First-principles data

magnesium zirconium nitride (MgZr₂N₃) (No. 62)
functional: r2SCAN
ΔH_f: -1.74 eV per atom

δ-HfN
functional: r²SCAN, intrinsic part, bands filled at 300 K
spin-Hall conductivity (SHC) at the r²SCAN level: -122 ħ/e S/cm
collinear spin Hall conductivity from r2SCAN with spins parallel to the spin current: 0 ħ/e S/cm

BeB₂O₄ (No. 148), temperature: 300
functional: Boltzmann equation in r²SCAN
orientationally averaged κ_lat at room temperature from r2SCAN: 94.1 W/m-K
minimum over directions of the lattice thermal conductivity κ_l at room temperature from r2SCAN Boltzmann transport: 78.47 W/m-K
lattice thermal conductivity anisotropy ratio κ_max/κ_min at room temperature (BTE, r2SCAN): 1.60
mean ratio of phonon line width to phonon frequency at room temperature (DFT-BTE, r2SCAN): 0.23 %
wave-like tunneling fraction of the lattice thermal conductivity at room temperature from the Boltzmann transport equation with r2SCAN: 1.16 %

NbS₃-I
functional: r²SCAN+rVV10
ΔH_f: -0.95 eV per atom